Calculated properties

surface reaction SiCl4_ad → SiCl3_ad + Cl_ad on Si-terminated MoSi2(112) (tetragonal phase) in the presence of 7.3 coadsorbed N per nm², A = 1.24 nm² / harmonic transition-state theory on r²SCAN+rVV10//rev-vdW-DF2 (remark: the same calculation in rev-vdW-DF2 missed its lab check on clean surfaces' barriers; the surface itself rearranges; the layer has a lower arrangement that the search missed; may include a further rebuilding of the surface) / lg(k_fwd/s⁻¹) at 200 °C: 2.3 / lg(k_fwd/s⁻¹) at 300 °C: 4.0 / lg(k_fwd/s⁻¹) at 400 °C: 5.3